Computed values

In in place of one Ru atom 0.7 Å below the Ru(10-10) surface, In relaxes off the site by r2SCAN+rVV10 on rescaled rev-vdW-DF2 geometries (remark: the same calculation in rev-vdW-DF2 missed its lab check on pure metals) → ΔE for host + InH3(g) → host with In in place of one Ru + 3/2 H2(g) + Ru(s) -3.08 eV, segregation energy relative to the equivalent site 4.6 Å below the surface (negative if this site is favored) -2.01 eV
amorphous phase of In-Ga-Zn-O with 2:2:1 cation stoichiometry, O atom (bonded to 2 In and 1 Ga; 3.26 Å from the defect) at interstitial H (charge +1; as a hydroxyl; nearest metals In at 2.3 Å, Ga at 2.6 Å, In at 2.6 Å, In at 2.7 Å and Ga at 2.9 Å) by r2SCAN (remark: not checked against measurements; a learned potential made the glass; without the cell's charged background, about 0.2 eV higher per unit of positive charge; with the core hole its sign may differ) → O 1s binding energy shift in the initial-state approximation, relative to the O mean in the pristine film -0.41 eV, O 1s binding energy shift in the initial-state approximation, relative to the same atom without the defect 0.02 eV
gaseous AsBr2, name: arsenic dibromide by ωB97M-V without VV10//ωB97X-D3(BJ) (remark: not checked against measurements) → rotationally averaged electronic polarisability in the static limit 11.4 Å^3
AlN (wurtzite), Gd content 33.3% of cation sites, (0001) film at +3% biaxial strain, one quasi-random Al32Gd16N48 cell by r2SCAN (remark: not checked against measurements) → cell parameter a 3.457 Å, unit-cell parameter c 5.096 Å
otherwise H-terminated Ge(110), band of the Ge-H stretch of GeH bonded to three Ge (2 modes per cell) at the reacting site before the step Si2H6(g) → Si2H5* + H* (at two bonded surface atoms (bare Ge and bare Ge)), 1.4 nm² cell by r2SCAN+rVV10 → min. harmonic freq. in the band 2020 1/cm, harmonic vibrational frequency of the band's highest mode 2042 1/cm
neutral Y atom interacting with a neutral Ta atom in vacuum, lowest electronic state found, head-on collision, by centre-of-mass energy by scalar-relativistic ωB97M-V (remark: not checked against measurements; lacks spin-orbit coupling, which matters here) → classical turning point at 1 eV 1.947 Å, classical turning point at 3 eV 1.839 Å, classical turning point at 10 eV 1.651 Å, classical turning point at 30 eV 1.438 Å, classical turning point at 100 eV 1.175 Å
oxygen vacancy (V_O) in amorphous indium gallium oxide with In:Ga = 3:1, mean over 7 sites with 3 In + 1 Ga around the O site by HSE06 (remark: a learned potential made the glass; probably too shallow; leaves out levels buried in the valence band; some of its traps are shallow in r2SCAN, and may ionise in a larger cell) → filled KS defect level referenced to the conduction-band minimum, charge 0 -0.88 eV
gaseous B(NH2), name: amidoboron by ωB97M-V//ωB97X-D3(BJ) → vertical IE 9.12 eV
interstitial H in amorphous InGaZnO4 of low density (4.75 g/cm³), 168-atom sample no. 1 by r2SCAN + transition-state theory (remark: a learned potential made the glass; not checked against measurements) → kinetic isotope effect for diffusion, DH/DD, at 100 °C 2.9, kinetic isotope effect for diffusion, DH/DD, at 200 °C 2.4, kinetic isotope effect for diffusion, DH/DD, at 300 °C 2.1, kinetic isotope effect for diffusion, DH/DD, at 400 °C 2.0
Si (Fd-3m) with N on 0.781% of the Si sites (3.9×10²⁰ cm⁻³), periodic array of neutral dopants, at the undoped r2SCAN lattice, site symmetry 3m, no spin-orbit coupling by TASK on r2SCAN geometries (remark: not checked against measurements; another form is close in energy, and other methods may prefer it; one dopant per cell can't show mixed charge states) → ratio of free-carrier concentration in the host bands to dopant concentration 0.00
O vacancy near the interface of HfO2/SiO2 on the Si(110) substrate, 2.2 Å into the amorphous SiO2 from interface 2, the first interface of SiO2 with HfO2, at a site bonded to 1 Hf + 1 Si by HSE06 (remark: one site in one model) → spin-only total magnetic moment of the supercell, charge state +1 1 Bohr magnetons, shortest interatomic distance across the vacant site, Si-Hf, for charge state q = +1 3.72 Å, highest Hirshfeld atomic spin density, on Si, q = +1 0.56 Bohr magnetons
LaRh2Si2 (space group I4/mmm), r2SCAN structure by LAK → average Fermi velocity 5.58 ×10⁵ m/s
gas-phase reaction WCl5 + SiH(NH2)3 → WHCl4 + SiCl(NH2)3, second reactant: a molecular model of a hydride on nitride; surface modeled: silicon nitride by PBE0-D3(BJ)//ωB97X-D3(BJ) (remark: not checked against measurements; another of the model's groups binds in the highest saddle, which may lie too low; strong spin-orbit coupling is left out) → enthalpy of activation at 298 K (doublet pathway, from separated reactants) 0.0 kJ mol⁻¹
gaseous SnCl3(NSi2H6)⁻, doublet, anion of: trichloro(disilylamido)tin by ωB97X-D3(BJ) → E_ZPE 1.648 eV
amorphous phase of In-Ga-Zn-O with 1:4:1 cation stoichiometry, O atom (bonded to 3 Ga; 3.58 Å from the defect) at an O vacancy holding two H (charge 0; as two H on metals; the missing O was bonded to 3 Ga; nearest metals Ga at 1.8 Å, Ga at 2.0 Å, Ga at 2.4 Å, Ga at 2.8 Å and Zn at 3.2 Å) by r2SCAN (remark: such values missed their lab check; a learned potential made the glass) → ¹⁷O quadrupolar coupling constant C_Q 5.47 MHz, electric field gradient asymmetry parameter 0.50
monoclinic hafnium(IV) oxide, complex formed by O-site N and Hf-site Al (N_O–Al_Hf), in its lowest form at each charge by r2SCAN (remark: the pair may not be bound; not checked against measurements) → lowest principal value of the elastic dipole tensor for q = -2, EF = E_VBM (positive = expansive) -12.7 eV, middle of the three eigenvalues of the elastic dipole P, charge state q = -2, Fermi level pinned at the VBM, P > 0 for expansion -0.1 eV, largest principal value of the elastic dipole tensor in charge state -2 with the Fermi level at the VBM (positive for lattice expansion) 6.2 eV
one Ta atom on free-standing monolayer 1H-WSe2 with O in place of one Se of the upper face by HSE06+rVV10 on r2SCAN+rVV10 geometries (remark: not checked against measurements; the highest hop lies on one face, not in the crossing; assumes that the spin changes freely; a lower state that displaces an atom of the sheet isn't counted) → permeation barrier across the sheet, referenced to the lowest-energy site 2.66 eV
neutral Cr atom interacting with a neutral Ru atom in vacuum, lowest electronic state found, head-on collision, by centre-of-mass energy by scalar-relativistic Hartree-Fock (remark: not checked against measurements) → classical turning point at 3000 eV 0.4135 Å
Al2Ca (space group Fd-3m), C at an interstitial site (C_i) by RPBE + defect scattering theory (remark: not checked against measurements) → specific residual resistivity (dilute limit) 14.7 μΩ cm per at.%
the reaction CHNH* → CH* + NH* on Co/Si-terminated CoSi(100) by harmonic transition-state theory on RPBE//rev-vdW-DF2 → log10 kf(200 °C) in s⁻¹ -1.3, log10 kf(300 °C) in s⁻¹ 1.2, log10 kf(400 °C) in s⁻¹ 3.0, log10(k_rev/s⁻¹) at 300 °C, per site at unit coverages 3.5
GeSi3 (space group P-4m2), Br on Ge's site, an ordered alloy by DD-RSH-CAM (remark: this method missed its lab check) → (+1/0) level relative to the valence band maximum 0.73 eV, (+1/0) level's depth below the conduction band minimum 0.17 eV
SiBr2Cl2/Mo5Si3(110) (Si-terminated) by rev-vdW-DF2 → zero-point energy change on adsorption (ΔZPE) 0.02 eV, q_Bader(ads) -0.05 e, adsorption-induced work function shift Δφ for a surface area of 1.01 nm² per adsorbate -0.11 eV, top harmonic vibrational frequency of the adsorbed species 578 1/cm
[Ga(C2H3N3)(H2O)5]³⁺(aq) + C2H3N3(aq) ⇌ [Ga(C2H3N3)2(H2O)4]³⁺(aq) + H2O, ligand, in any protonation state: 1,2,4-triazole by LC-ωPBE-D3(BJ)/SMD//B3LYP-D4 with no outer waters (remark: the same calculation in ωB97M-V/SMD missed its lab check; the method's mean absolute error on like measurements is 8.8 log units) → log K for binding at 25 °C 3.8
Be and Ge co-doped wurtzite GaN (8.33% and 8.33% of cation sites, respectively), stress-free, one quasi-random Ga40Be4Ge4N48 cell by r2SCAN+rVV10 → ρ 5.969 g/cm3, effective polar phonon frequency (⊥ c) 558 1/cm, effective polar-mode frequency along the c-axis 530 1/cm
elemental rhodium (space group Fm-3m), Al_Rh-C_i pair, 108-site supercell, 4.27 Å apart, sharing 1 host neighbour, C beside 6 Rh by r2SCAN → shortest C-Rh interatomic distance 2.00 Å
methylated amorphous SiO2 as a model for SiOCH, with 2.8 Si–CH3 nm⁻² and 1.4 OH nm⁻², reaction C-H* + RuO4 → C-(RuO4·H)* at a full inhibitor layer of (dimethylamino)trimethylsilane (bound by SiMe3(NMe2) + H* → SiC3H9* + C2H7N; 0.7 per nm²), 1.45 nm² cell by rev-vdW-DF2//r2SCAN+rVV10 (remark: not checked against measurements; one patch of a glass that a learned potential made; the slab may have a lower form) → TS energy relative to separated reactants 0.84 eV, ΔE‡ (from the adsorbed state) 1.32 eV, increase in TS energy caused by the inhibitor, relative to the uninhibited surface, each at its best site 0.02 eV, reaction energy before product desorption, relative to the separated reactants -0.58 eV
BEt3 adsorbed on hydroxylated α-Al2O3(0001), with 15.3 bridging OH per nm², coverage 0.73 per nm², intact by r2SCAN+rVV10 → deformation energy of the substrate 0.01 eV, adsorbate preparation energy 0.02 eV, interaction energy of the deformed adsorbate and surface -0.78 eV, E_ads,nl (nonlocal dispersion part of the adsorption energy) -0.46 eV
the aqueous reaction HCl + Ge(OH)2(GeH3)2 → GeH4 + GeCl(OH)2(GeH3), undissociated molecules at 1 mol/L in pure water, no explicit solvent by PBE0-D3(BJ)/SMD//B3LYP-D4 (remark: checked against only a few measurements) → Gibbs free energy change for the reaction at 25 °C -56.0 kJ mol⁻¹
gas-phase dissociation InMe2(SH) → InMe2 + SH by B2GP-PLYP-D3(BJ)//ωB97X-D3(BJ) (remark: not checked against measurements) → 0 K bond dissociation energy 3.39 eV
zinc-blende GaAs (space group F-43m), interstitial O, charge 0, C1 symmetry, local vibrational mode: the 2nd highest of 2 by RPBE at r2SCAN's lattice → harmonic frequency calculated in the 64-atom host supercell with one k-point 421 1/cm
bare Cu(111), reaction Co(CO)3(NO) → Co(CO)3* + NO*, 0.88 nm² cell, gas at 10 Pa by transition-state theory on r2SCAN+rVV10 (remark: this method missed its lab check on sticking probabilities; a structure isn't fully relaxed; with estimated vibrations) → base-10 logarithm of the Arrhenius A factor for reaction from the adsorbed precursor state in s⁻¹ at 250 °C 13.7, common logarithm of the forward reaction rate coefficient (per second, from the adsorbed state) at 250 °C 10.3
tetragonal PbZr0.5Ti0.5O3(001) thin film (space group P4mm) with platinum (001) top and bottom electrodes shorted together, 17 cation planes thick, ending in (Zr,Ti)O2, ordered alloy, fcc Pt strained to fit the film, abrupt single-domain model, planes counted from the interface that the polarization points away from by r2SCAN+rVV10 (remark: not checked against measurements) → Bader charge averaged over the cations in cation plane 13 2.46 e, Bader charge averaged over the cations in cation plane 14 1.40 e, Bader charge averaged over the cations in cation plane 15 2.45 e, Bader charge averaged over the cations in cation plane 16 1.40 e, Bader charge averaged over the cations in cation plane 17 2.31 e